Simulation summary

Formula; Space group; Case; Method; Tensile surface stress averaged over directions [N/m]
tetragonal ThCo2Sn2(101) slab; No. 129; top layer Th, then CoSn; r2SCAN; 1.3
tetragonal Ba2HfS4(110) slab; No. 139; top layer a half-occupied layer of S, then Ba2HfS2; r2SCAN+rVV10; 0.4
orthorhombic CaGa(001) slab; No. 63; top layer CaGa, then CaGa; r2SCAN; 0.8
inverse Heusler Fe2CoSi(110) slab; No. 216; top layer Fe2CoSi, then Fe2CoSi; r2SCAN; 2.3
monoclinic Au2P3(111) slab; No. 12; top layer a half-occupied layer of Au, then P; r2SCAN; 0.4
KCuAlF6; Pnma; (010) surface, ending in half a plane of F over half a plane of AlF2, half a plane of F and KCuF2; r2SCAN; -0.3
LaIn2; Imma; (011) surface, ending in La over In; r2SCAN; 0.9
Co2ZrAl; Fm-3m; (111) surface, ending in half a plane of Zr over Co; r2SCAN; 2.8
monoclinic Sc2CoSi2(001) slab; No. 12; top layer Sc, then Si; r2SCAN; 1.7
trigonal Ti6Sn2N(10-11) slab; No. 164; top layer 2 Ti, then TiSn; r2SCAN; 0.2
CePdTl; P-62m; (10-10) surface, ending in half a plane of CePdTl over Tl; r2SCAN; 0.8
tetragonal Sr2HfGeO6(110) slab; No. 123; top layer a half-occupied layer of O, then Sr2HfGeO2; r2SCAN; 0.2
CoIr; I41/amd; (112) surface, ending in CoIr over CoIr; r2SCAN; 2.5
tetragonal YCoGa5(101) slab; No. 123; top layer a half-occupied layer of Y, then Ga; r2SCAN; 2.0
tetragonal YCo4B4(101) slab; No. 137; top layer a half-occupied layer of Y2B2, then Co, Co2B3, Co, Co, Co2B3, Co, Y2B2 and Co; r2SCAN; 3.6
orthorhombic Sr2CuF6(110) slab; No. 64; top layer a half-occupied layer of F, then Sr; r2SCAN; 0.5
LaPdAsO; P4/nmm; (100) surface, ending in LaPdAsO over LaPdAsO; r2SCAN; 0.8
orthorhombic AuScSnSeS2(010) slab; No. 63; top layer Sn, then Au; r2SCAN; 0.3
monoclinic Sr2La2Cr3MoO12(11-3) slab; No. 12; top layer 4 O, then O; r2SCAN+U; 0.6
Co2ZnGa; I4/mmm; (001) surface, ending in half a plane of Co over ZnGa; r2SCAN; -0.6
wurtzite HgSe(21-30) slab; -; top layer HgSe, then HgSe; r2SCAN+rVV10; 0.3
tetragonal NiIrO4(100) slab; No. 109; top layer O, then NiIrO2; r2SCAN; 0.7
orthorhombic Ni9AlB8(110) slab; No. 63; top layer B, then Ni3B2; r2SCAN; 4.3
spinel CuAl5S8(110) slab; -; top layer S (out of AlS2), then AlS (out of AlS2) and CuAl3S4; r2SCAN; 0.2
geversite (PtSb2); -; (100) facet, top layer Sb, then Pt; r2SCAN; -1.4
tetragonal MoCr2MnAl2(100) slab; No. 99; top layer a half-occupied layer of CrMnAl, then MoCrAl; r2SCAN; 2.0
tetragonal AgCuIn2Se4(102) slab; No. 121; top layer Se, then AgCuIn2Se2; r2SCAN+rVV10; 0.5
SrMg2P2; P-3m1; (10-12) surface, ending in half a plane of Sr over Mg; r2SCAN; 0.2
cubic Cu2MnSn(111) slab; No. 225; top layer a half-occupied layer of Sn, then Cu; r2SCAN; 2.4
orthorhombic VAs(110) slab; No. 63; top layer As, then 2 V; r2SCAN; 0.5
tetragonal SmZn2Al2(001) slab; No. 139; top layer a half-occupied layer of Sm, then Zn; r2SCAN; 0.4
TbNiGa; Pnma; (001) surface, ending in Ga over Ni; r2SCAN; 1.1